the Fe₃Pt (101̄0) surface (P6₃/mmc, #194) (11.2-Å-thick slab) was studied in DFT-PBEsol, where its net magnetic moment equals 2.12 μB/atom.